Simulation summary

DFT (PBEsol) gives neutral antisite Ag on the Cu sublattice (Ag_Cu) (14-fold site) in orthorhombic Ag2Cu3Al8 (No. 65) (26-atom supercell) a density of states N(E) averaged over approximately EF ± 0.4 eV of 0.258 states/eV per atom.
DFT (r2SCAN) predicts that trigonal GaSiO3 (No. 162) has a volume of 11.5 Å^3/atom.
MEAM (force field) gives the (11-20) hexagonal MnFe2Co surface (No. 187) (7.3 Å thick film) a γ_surf of 2.08 J m⁻².
MACE-MPA-0 (machine-learned potential) gives CsCl-type MgTb a formation energy from the elements of -0.09 eV per atom.
DFT (LDA) gives substitutional Sb on the Te site (Sb_Te) (next to 4 Hg) in tetragonal CdHg4Te5 (No. 82) (site fraction 1/15) a substitution energy of 0.83 eV.
DFT (r2SCAN) gives substitutional Ag on the Na site (Ag_Na) (site 1 of 2) in rhombohedral Na2TlSbI6 (No. 146) (site fraction 1/8) a substitution energy of 2.45 eV.
hybrid DFT (HSE06) predicts that a neutral Ge vacancy (site 3 of 4) in Y4Ge7 (P21) (44-atom cell) has a theoretical HOMO-LUMO gap of 0.000 eV.
MEAM (force field) gives the (0001) rhombohedral FeCo4 surface (No. 166) (8.0 Å thick film) a γ_surf of 2.06 J m⁻².